Calculated properties

At the r2SCAN meta-GGA level, Y6Zn2Ga [Immm] shows a unscreened plasma energy of free electrons of 1.69 eV, a least unscreened plasma energy over polarisations of 1.39 eV, a lowest plasmon of 12.70 eV, a plasmonic quality −ε1/ε2 at 633 nm of 0.36, a sunlight absorbed by an opaque piece of 42 % and a daylight through a 10 nm film of 32 %.
At the r2SCAN meta-GGA level, CaAg2Sn2 [I4/mmm] shows a unscreened plasma energy of free electrons of 5.25 eV, a least unscreened plasma energy over polarisations of 4.90 eV, a lowest plasmon of 11.20 eV, a sunlight absorbed by an opaque piece of 46 %, a daylight through a 10 nm film of 35 % and a width of hyperbolic range of 0.00 eV.
At the r2SCAN meta-GGA level, ScAl7 [Fm-3m] shows a unscreened plasma energy of free electrons of 7.40 eV, a lowest plasmon of 15.73 eV, a plasmonic quality −ε1/ε2 at 633 nm of 0.82, a sunlight absorbed by an opaque piece of 22 %, a daylight through a 10 nm film of 12 % and a mean interband ε2 from 800 to 2500 nm of 57.
At the r2SCAN meta-GGA level, V3Si2 [P4/mbm] shows a unscreened plasma energy of free electrons of 2.65 eV, a least unscreened plasma energy over polarisations of 2.60 eV, a lowest plasmon of 20.83 eV, a sunlight absorbed by an opaque piece of 44 %, a daylight through a 10 nm film of 23 % and a width of hyperbolic range of 0.00 eV.
At the r2SCAN meta-GGA level, ScZrCd6 [P-6m2] shows a unscreened plasma energy of free electrons of 3.62 eV, a least unscreened plasma energy over polarisations of 3.49 eV, a lowest plasmon of 11.53 eV, a plasmonic quality −ε1/ε2 at 633 nm of 0.20, a sunlight absorbed by an opaque piece of 42 % and a daylight through a 10 nm film of 31 %.
At the r2SCAN meta-GGA level, SrCaNi2In4 [Amm2] shows a unscreened plasma energy of free electrons of 4.19 eV, a least unscreened plasma energy over polarisations of 3.38 eV, a lowest plasmon of 11.57 eV, a sunlight absorbed by an opaque piece of 42 %, a daylight through a 10 nm film of 27 % and a width of hyperbolic range of 0.00 eV.
According to r2SCAN meta-GGA, Ca2PdPt3Zn4 [P-4m2] has a unscreened plasma energy of free electrons of 4.24 eV, a least unscreened plasma energy over polarisations of 3.79 eV, a lowest plasmon of 10.10 eV, a plasmonic quality −ε1/ε2 at 633 nm of 0.49, a sunlight absorbed by an opaque piece of 35 % and a daylight through a 10 nm film of 27 %.
At the r2SCAN meta-GGA level, Ca2PtZn3 [P6_3/mmc] shows a unscreened plasma energy of free electrons of 4.66 eV, a least unscreened plasma energy over polarisations of 4.54 eV, a lowest plasmon of 11.36 eV, a plasmonic quality −ε1/ε2 at 633 nm of 0.36, a sunlight absorbed by an opaque piece of 34 % and a daylight through a 10 nm film of 29 %.